| Formula | Space group | Case | Method | Result |
|---|---|---|---|---|
| MgCrF<sub>5</sub> | C2/c | parallel magnetic moments | MGGAC | largest on-site spin moment 2.844 Bohr magnetons |
| La<sub>3</sub>Cu | Pnma | ε<sub>biax</sub> = +0.75% in the (001) plane | r²SCAN | lattice parameter a 7.202 angstrom; lattice parameter b 10.56 angstrom; unit cell dimension c 6.677 angstrom; ρ 6.281 g/cm^3; mean nearest-neighbour (NN) spacing 2.991 angstrom; minimum first-shell distance around Cu 2.982 angstrom |
| CdZn<sub>2</sub>S<sub>2</sub>Se | R3m | - | CAM-B3LYP | calculated minimum direct band gap 4.639 eV |
| CaHfSiO<sub>5</sub> | C2/c | - | MACE-MPA-0 (machine-learned potential) | lowest q = 0 optical phonon frequency ν<sub>opt</sub> (minus sign if imaginary) -48.84 1/cm |